Simulation summary

β-Si3N4(0001) with 6.0 Si-H and 6.0 NH per nm², recoil ejection of H from the surface, 4.375 eV H recoil perpendicular to and away from the surface, outermost site, 1 H–Si surface bond, cell area 1.50 nm², 0 K, one run | r²SCAN molecular dynamics | force pulling the H back (at 1.94 fs) 2.85 eV/Å | force pulling the H back (at 4.3 fs) 2.58 eV/Å | force pulling the H back (at 7.55 fs) 1.21 eV/Å | force pulling the H back (at 11.97 fs) 0.58 eV/Å | force pulling the H back (at 17.65 fs) 0.28 eV/Å
Si(100)-(2×1):H with one H per dimer Si atom, recoil ejection of H from the surface, kick 25° from the outward normal at a random open azimuth to the H atom, which has 1 H-Si bond to the surface and is outermost, 1.18 nm² cell at 0 K, one trajectory after a recoil of 3.866 eV | r²SCAN molecular dynamics | force pulling the H back (at 2.46 fs) 2.80 eV/Å | force pulling the H back (at 5.25 fs) 2.17 eV/Å | force pulling the H back (at 10.78 fs) 0.53 eV/Å | force pulling the H back (at 18.32 fs) 0.16 eV/Å | force pulling the H back (at 27.14 fs) 0.05 eV/Å